According to PBEsol, the (100) surface of orthorhombic MgSiN2 in Pna21 (5.3 Å film) has an ionisation energy of 4.89 eV.
At the r2SCAN level, the (11-20) face of In2NAs in R3m (5.8 Å film) shows an ionisation energy of 4.99 eV.
At the r2SCAN+rVV10 level, a sheet of GeCrTe3 in R-3 (2 layers) shows an ionisation energy of 5.11 eV.
At the PBE level, the (11-20) face of CdZn4Se5 in R3m (6.1 Å film) shows an ionisation energy of 5.57 eV.
According to PBEsol, a (010) thin film of GaAl2P3 (about 12 Å thick ({110} on the underlying cubic axes), with N for the outermost P) has an ionisation energy of 4.78 eV.
At the HSE06@PBE level, a freestanding sheet of monoclinic InSe (4 layers) shows an ionisation energy of 5.79 eV.
At the PBEsol level, the (110) face of 3C-AlN (4.7 Å film) shows an ionisation energy of 5.17 eV. As measured, AlN (P63mc) has an ionisation energy of 9.5 eV (air-exposed epitaxial film, unchanged after sputter and anneal, synchrotron ARUPS).
At the r2SCAN+D3(BJ) level, the (11-20) face of InGaS3 in R3c (12.7 Å film) (remark: doubtful: the cells may differ in a second way, such as a distortion that only some of them made, so their differences needn't come from the stated change) shows an ionisation energy of 6.91 eV.
At the r2SCAN+rVV10 level, the (010) face of Hg2ZnTe3 in Imm2 (20.6 Å film) shows an ionisation energy of 5.17 eV.
According to rev-vdW-DF2, a freestanding sheet of Pt2SSe3 in Pm (2 layers) (remark: doubtful) has an ionisation energy of 5.05 eV.
According to PBE, the (11-20) face of MgHgZnTe3 in P3m1 (6.7 Å film) has an ionisation energy of 5.18 eV.
At the LDA level, the (001) face of orthorhombic ZnSb (12.3 Å film) shows an ionisation energy of 4.65 eV.
According to PBEsol, the (11-20) surface of AuAlTe2 in P3m1 (8.8 Å film) has an ionisation energy of 5.24 eV.
According to PBE+D3(BJ), the (100) face of Na3LiAgCl3Br2 in Imm2 (7.9 Å film) has an ionisation energy of 5.49 eV.
At the r2SCAN level, the (11-20) face of Al4AsSb3 in R3m (8.5 Å film) shows an ionisation energy of 5.23 eV.
According to PBEsol, a freestanding sheet of WMoSeSTe2 (remark: doubtful) has an ionisation energy of 5.62 eV.
According to PBE, the (100) face of MgSiO3 in C2/m (5.2 Å film) has an ionisation energy of 6.36 eV.
At the PBE+D3 level, the (110) surface of MgZnO2 in P4/mmm (4.2 Å film) shows an ionisation energy of 4.55 eV.
At the PBE+D3 level, a freestanding sheet of SbBr3 in C2/m (2 layers) shows an ionisation energy of 6.59 eV.
At the PBE+U level, the (010) face of Mg2Zn3Te5 in R3m (6.6 Å film) shows an ionisation energy of 5.55 eV.
At the PBE level, the (010) face of Li3Zn2SbO6 in C2/m (4.6 Å film) shows an ionisation energy of 5.45 eV.
According to PBE, the (001) face of rock-salt AgCl (8.2 Å film) has an ionisation energy of 5.50 eV. Experimentally, AgCl (Fm-3m) has an ionisation energy of 6 eV (photoemission threshold).
At the PBE0@PBE level, the (10-10) face of ZrSiC2 in P6_3mc (8.5 Å film) shows an ionisation energy of 3.75 eV.
At the MS2 level, the (11-20) face of wurtzite AlSb (10.9 Å film) shows an ionisation energy of 5.23 eV. In experiments on AlSb (phase not stated), the ionisation energy is 5.22 eV (photothreshold).
According to PBE+D4, a freestanding sheet of Mg3CdI8 has an ionisation energy of 6.42 eV.
At the LDA level, the (100) surface of In5As3Sb2 in Imm2 (9.0 Å film) shows an ionisation energy of 4.90 eV.
According to PBE, the (10-10) face of wurtzite SiC (10.7 Å film, hydrogen-capped) has an ionisation energy of 4.95 eV.
At the r2SCAN+D3(BJ) level, titanium-site gallium in a sheet of ZrTiP2Cl2 (1 in 6) (remark: doubtful) shows an ionisation energy of 6.41 eV.
At the PBEsol level, a (11-20) thin film of GaAlN2 (about 8 Å thick, with B for the outermost Ga) shows an ionisation energy of 5.35 eV.
At the optB88-vdW level, a sheet of 3R-MoSe2 in R3m (5 layers) (remark: doubtful) shows an ionisation energy of 5.17 eV.
At the PBE level, the (110) face of monoclinic In2Ge2O7 (16.0 Å film) shows an ionisation energy of 7.36 eV.
According to PBE+D2, the (111) face of C in Fd-3m (8.2 Å film, hydrogen-capped) has an ionisation energy of 3.66 eV.